According to PBEsol, LiBa2CuAs2 (P-6m2, no. 187) has an E_form of -0.87 eV/atom.
According to r2SCAN, CrB4 (Immm, no. 71) (-1.6% biaxial strain in the (001) plane) (remark: without LO-TO splitting) has a highest optical phonon frequency at Γ of 975 cm⁻¹.